DFT results

Formula & System & Functional & Remark & Result \\
\hline
fragmentation Ta(CH$_3$)$_2$(NH$_3$)Cl$_2$(a) → Ta(CH$_3$)(NH$_3$)Cl$_2$(a) + CH$_3$(a) on (10-11)-oriented ε-TaN with nitrogen termination & - & optB88-vdW//rev-vdW-DF2 & this method puts whole depositions too far uphill & reaction energy for separately adsorbed reactants and products -0.84 eV \\
aqueous-phase scission of the Si-C linkage by F⁻ in the Si(OH)$_3$-CH$_3$ cluster representing a low-κ organosilicate dielectric & 1 M etchant, 6 more waters treated explicitly, associative channel & ωB97M-V/SMD//B3LYP-D4 & this method missed its lab check & ΔG‡ at 25 °C (maximum rise in G from the reactants or any prior minimum) 153.3 kJ/mol; lg(k/s⁻¹) per bond from Eyring theory at 25 °C and c(etchant) = 1 mol/L -14.1; base-10 logarithm of the second-order rate constant per bond in L/(mol·s) from the Eyring equation at 25 °C and infinite dilution -14.1 \\
clean amorphous Al$_2$O$_3$ surface & C atom (in C5H7O2; bonded to H and 2 C) of reacted acetylacetone (enol) (split into C5H7O2 (on Al) and H (on O)), surface coverage 0.90 nm⁻² & r²SCAN on r²SCAN+rVV10 geometries & one small patch, and a learned potential made the glass; other products may be lower & initial-state Bader charge of C (no core hole) 0.04 e; Bader atomic charge q(C) in the core-hole final state, hole charge counted -1.24 e; change in adsorbate Bader electron population from the ground state to the core-hole state (overestimates electron transfer) 0.08 \\
reaction ZrCp2Cl* → ZrCpCl* + (Cp)* on Si-terminated ZrSi2(021) (axes c < a < b) & - & harmonic transition-state theory on optB88-vdW//rev-vdW-DF2 & the same calculation in rev-vdW-DF2 missed its lab check on barriers; DFT didn't follow the whole path & log10(k$_f$/s⁻¹) at 200 °C 2.8; log10(k$_f$/s⁻¹) at 300 °C 4.7; log10(k$_f$/s⁻¹) at 400 °C 6.0; log₁₀(k_−1/s⁻¹), reverse step, per site with θ = 1 for each reacting adsorbate, T = 300 °C 1.1 \\